Computed values

rev-vdW-DF2 gives O in-diffusion at Co/Si-terminated CoSi(100) (O areal density 1.3 nm⁻², initial state: most stable surface site, final state: most stable subsurface site no deeper than 2.15 Å) (remark: not checked against measurements) an overall barrier (without zero-point energy) of 3.03 eV, a zero-point correction to the barrier of 0 eV and a rate prefactor (300 °C) of 4.9e+12 s⁻¹.
PBEsol ΔSCF on r2SCAN+rVV10 geometries predicts that a surface S atom (bonded to 3 Zn; accepting an H bond from S; 1.9 Å below the surface's top heavy atom; one of 4 alike) of zinc-blende ZnS(110), with one H2S for each top Zn, a third of them split into SH and H (remark: its lab check passed, but had no case like this; the surface is metastable, as it has a lower form) has a core-level S 2p3/2 binding energy (from the vacuum level, calibrated to one measured line) of 166.24 eV and a core-level S 2p3/2 binding-energy shift (relative to the substrate's own line) of -0.24 eV.
rev-vdW-DF2 gives a single Ti-for-Si substitution 3.3 Å under the mixed Ni–Si termination of NiSi(010) (b < a < c setting) (remark: this method missed its lab check on pure metals) a substitution energy (Ti taken from solid Ti, Si returned to solid Si) of 0.47 eV and a segregation energy (from the like site 5.0 Å deep, negative if this site is favored) of -0.28 eV.
DFT (r2SCAN) gives substitutional Al on the Ga site paired with a Zn-site vacancy in InGaZnO4 [No. 10] (Ga and Zn ordered in rows, charge -2, C1 symmetry, atom: the defect's Al, with 5 O as neighbours) an on-site force constant (stiffest axis, with all other atoms held) of 28.5 eV/Å², an on-site force constant (middle axis, with all other atoms held) of 23.5 eV/Å² and an on-site force constant (softest axis, with all other atoms held) of 12.1 eV/Å².
DFT (r2SCAN) gives an O atom (neighbours Ga at 1.87 Å (which has 4 O), Zn at 1.97 Å (3 O), Zn at 2.02 Å (4 O), Zn at 2.10 Å (5 O); 2.85 Å from the defect) at an O vacancy (charge +1; the missing O was bonded to 1 In and 3 Zn; nearest metals Zn at 1.7 Å, Zn at 1.9 Å, In at 2.1 Å, Zn at 2.5 Å and Ga at 3.6 Å) in non-crystalline In–Ga–Zn oxide with [In]:[Ga]:[Zn] = 1:1:4 (remark: not checked against measurements; a learned potential made the glass; it may ionize in a larger cell; this form is never the stable one in HSE06) an isotropic ¹⁷O hyperfine coupling of -43.6 MHz, a principal ¹⁷O hyperfine value (smallest in size) of -35.5 MHz, a principal ¹⁷O hyperfine value (middle in size) of -35.6 MHz and a principal ¹⁷O hyperfine value (largest in size) of -59.8 MHz.
transition-state theory on ωB97M-V//r2SCAN+rVV10 predicts that HfCl4 adsorbed on a full inhibitor layer of acetic acid (bound by AcOH + OH* → C2H3O2* + H2O; 4.1 per nm²) on amorphous MoO3 with 4.1 OH per nm² (a model of molybdenum's native oxide) (1.46 nm² cell) (remark: not checked against measurements; a structure isn't fully relaxed; one patch of a glass that a learned potential made; the reference layer relaxed to a lower form; with estimated vibrations) has a Arrhenius activation energy of molecular desorption (250 °C) of 1.29 eV, a log10 of the rate constant of molecular desorption in s⁻¹ (150 °C) of 2.4, a log10 of the rate constant of molecular desorption in s⁻¹ (250 °C) of 5.4 and a log10 of the rate constant of molecular desorption in s⁻¹ (350 °C) of 7.3.
r2SCAN+rVV10 predicts that a C atom (bonded to 2 O and C) of intact adsorbed acetic acid on am-Al2O3 with a surface F concentration of 7.2 at./nm² (surface coverage 0.90 nm⁻²) (remark: one small patch, and a learned potential made the glass; the surface is metastable, as it has a lower form) has a shortest bond length C-O of 1.24 Å, a longest bond length C-O of 1.29 Å, a bond length C-C of 1.49 Å and a height above the adsorbate-free surface's top heavy atom of 1.1 Å.
r2SCAN+rVV10 predicts that the etch step (*O)3SiF + COF2(g) → (*O)2SiF2 + *OCOF (COF2 breaking the Si-O back bond) on OH-terminated amorphous SiO2 (4.1 OH nm⁻²) (Si center, neighbors before reaction F (1.58 Å), O (1.60 Å), O (1.61 Å) and O (1.63 Å), scission of the 1.63 Å bond, 1.45 nm² cell) (remark: one patch of a glass that a learned potential made; one site of one small amorphous model; the reference surface relaxed to a lower form; the surface is metastable, as it has a lower form) has a Si-F distance at the transition state (a bond that the reaction forms) of 1.89 Å, a O-C distance at the transition state (a bond that the reaction forms) of 1.66 Å, a F-C distance at the transition state (a bond that the reaction breaks) of 1.64 Å, a Si-O distance at the transition state (a bond that the reaction breaks) of 1.79 Å and a lower bound on the transition state's imaginary frequency of 304 cm-1.
optB88-vdW//rev-vdW-DF2 gives the reaction BHOC(CF3)(CHC(CF3)(O))* → BOC(CF3)(CHC(CF3)(O))* + H* on Ru(0001) (remark: the same calculation in rev-vdW-DF2 missed its lab check) an activation barrier from the adsorbed reactant of 0.23 eV.
HISS gives substitutional indium (In_Hf) near the interface in an amorphous HfO2-on-InGaZn4O7 stack, both layers amorphous (z = 1.1 Å into a-HfO2 (z = 0 at interface 1), bonding neighbors: 7 O) (remark: one site in one model; shallow levels aren't counted) a stable charge with the Fermi level at the VBM of amorphous InGaZn4O7 of 0.00 e and a stable charge with the Fermi level at the CBM of amorphous InGaZn4O7 of -1 e.
B2GP-PLYP-D3(BJ)//ωB97X-D3(BJ) predicts that gaseous Co(CO)3(NO) (name: tricarbonyl(nitrosyl)cobalt) (remark: not checked against measurements; spin-contaminated) has a vertical electron affinity of 0.19 eV.
r2SCAN+rVV10 predicts that the reaction Mg* + Cl* + iPrOH(g) → Mg(OiPr)* + HCl(g) at a top Mg atom (originally bonded to 5 Cl) on MgCl2(10-14) surface (surface area of 1.56 nm² per cell) (remark: not checked against measurements) has a reaction energy of the ligand's uptake of 0.34 eV.
ωB97M-V//r2SCAN+rVV10 predicts that GeCl4 on OH/H-terminated Si(100)-(2×1), one of each per dimer, with the OH groups all on one side of the dimer row (coverage 0.85 per nm², reacted: split into GeCl3 (on Si) and Cl (on Si), 1 Ge-Cl bond opened) (remark: not checked against measurements; the clean slab may have lower forms; other products may be lower) has a reactive adsorption energy from the gas (negative if exothermic) of -1.50 eV.
scalar-relativistic CCSD(T) gives the Cr–Ag pair (neutral atoms, isolated) (ΔE = E_pair − ΣE_atom, lowest electronic state identified) (remark: not checked against measurements) an interaction energy (0.3 Å apart) of 7399.5 eV, an interaction energy (0.35 Å apart) of 4973.0 eV, an interaction energy (0.4 Å apart) of 3470.0 eV, an interaction energy (0.45 Å apart) of 2494.0 eV, an interaction energy (0.5 Å apart) of 1843.0 eV and an interaction energy (0.6 Å apart) of 1018.9 eV.
LAK on r2SCAN geometries predicts that an O atom (bonded to 1 In and 3 Zn at 1.97 to 2.06 Å) in non-crystalline In-Zn oxide of metal composition In:Zn = 1:5 (pristine, quenched model 1) (remark: such values missed their lab check; a learned potential made the glass; the sign means little, as η is near 1) has a quadrupole coupling C_Q of ¹⁷O of -2.12 MHz.
DFT (PBEsol) gives wurtzite AlN with B on 12.5% of the cation sites and Y on 12.5% of the cation sites (stress-free, one quasi-random Al36B6Y6N48 cell) (remark: the same calculation in r2SCAN+rVV10 missed its lab check) an optical permittivity perpendicular to c of 5.18 and an optical permittivity along c of 5.30.